compound, functional, remark, Gibbs adsorption energy within the harmonic approximation at 200 °C and 10 Pa [eV], Gibbs adsorption energy within the harmonic approximation at 300 °C and 10 Pa [eV], Gibbs adsorption energy within the harmonic approximation at 400 °C and 10 Pa [eV]
surface-bound NbCl4 on silicon-terminated NbSi2(10-12), rev-vdW-DF2, this method missed its lab check on binding energies, -1.43, -1.13, -0.84
Si-terminated hexagonal MoSi2(10-11) with adsorbed MoO2Cl2, RPBE//rev-vdW-DF2, the same calculation in rev-vdW-DF2 missed its lab check on binding energies, -0.14, 0.15, 0.44